Calculated properties

| formula | system | functional | remark | stacking energy (enthalpy) relative to AbA BcB [meV per unit cell] | interlayer spacing d (between the facing atomic planes) [Å] | potential step (top vacuum minus bottom vacuum) [mV] |
|---|---|---|---|---|---|---|
| parallel bilayer of MoSe2 with its upper layer shifted 1/6 of the cell's long diagonal from AbA AbA stacking | under a vertical pressure of 0.5 GPa, sites lettered from the bottom, anions in capitals, AbA BcB is at 1/3 | r²SCAN+rVV10 | not checked against measurements | 55.37 | 3.534 | -9.6 |